Calculated properties

1. triclinic ZnIn3AsTe4 (P1, No. 1), P1-ordered, unlike-pair fraction 39%: DFT (r2SCAN) energy difference ΔE with respect to the P1 arrangement having 50% dissimilar-atom pairs 8.112 meV atom⁻¹
2. triclinic ordered NiBr0.5Cl1.5 (P-1, No. 2), P-1-ordered, unlike-pair fraction 43%: r2SCAN+rVV10 energy difference ΔE with respect to the P1 arrangement having 50% dissimilar-atom pairs 2.147 meV atom⁻¹
3. triclinic Cu3AgAl3 (P1, No. 1), P1-ordered, unlike-pair fraction 42%: EAM (force field) energy difference ΔE with respect to the P1 arrangement having 50% dissimilar-atom pairs 0.206 meV atom⁻¹